First-principles data

La5Ni6In11 [Cmmm, no. 65], structure optimized with r2SCAN, axes chosen so that b > a > c by HSE06 → ρ₀λ product along a (constant mean free path approximation) 82.9 ×10⁻¹⁶ Ω m², ρ₀λ product along b (constant mean free path approximation) 97.9 ×10⁻¹⁶ Ω m², product of bulk resistivity and electron mean free path for current along c, with constant mean free path 23.2 ×10⁻¹⁶ Ω m², ρλ product (constant mean free path, from the direction-averaged conductivity) 45.9 ×10⁻¹⁶ Ω m²
CsCl-type LuHg [Pm-3m, no. 221], cell and coordinates from the r²SCAN meta-GGA by HSE06 → ρ₀λ figure of merit in the constant-mean-free-path approximation 11.9 ×10⁻¹⁶ Ω m²